[DFT (PBEsol)] MnFeNi2(1 1 0) surface in Pmmm, orthorhombic, 4.0 Å film (remark: not the ground state; doubtful: the cells may differ in a second way, such as a distortion that only some of them made, so their differences needn't come from the stated change): specific surface energy = 2.37 J m-2
[PET-OMat-S (machine-learned potential)] Hf2NiAg3(1 1 0) surface in P4mm, tetragonal, 9.7 Å film: specific surface energy = 1.32 J m-2
[HSEsol] MgRhIn2(0 0 1) surface in Cmcm, orthorhombic, 8.4 Å film (remark: doubtful: it includes the strain energy of another functional's geometry): specific surface energy = 1.14 J m-2
[r2SCAN meta-GGA] SrAuP(1 0 0) surface in I41md, tetragonal, 6.4 Å film: specific surface energy = 0.99 J m-2
[r2SCAN meta-GGA] RhIn2(1 1 1) surface in Fm-3m, cubic, 7.2 Å film: specific surface energy = 0.95 J m-2
[r2SCAN meta-GGA] Ag6ZnSn2(1 1 0) surface in Immm, orthorhombic, 5.7 Å film: specific surface energy = 0.46 J m-2
[r2SCAN+D3(BJ)] Zn2Al7(10-10) surface in P-31m, trigonal, 4.2 Å film: specific surface energy = 1.22 J m-2
[r2SCAN+rVV10] Ti2Fe3Sb2 in R3m, (11-20) surface, 10.4 Å film (remark: doubtful: it includes the strain energy of another functional's geometry): specific surface energy = 2.25 J m-2
[DFT (PBEsol)] GdPt2Si2(1 0 0) surface in P4/nmm, tetragonal, 6.3 Å film: specific surface energy = 1.58 J m-2
[BEEF-vdW] NaRhS2(10-10) surface in P-3m1, trigonal, 9.3 Å film: specific surface energy = 0.77 J m-2
[SevenNet-0 (machine-learned potential)] Ta3WMo(0 1 0) surface in C2/m, monoclinic, 4.5 Å film: specific surface energy = 2.49 J m-2
[PET-OMAD-S (machine-learned potential)] RuPt2(0 0 1) surface in I4/mmm, tetragonal, 11.7 Å film: specific surface energy = 1.76 J m-2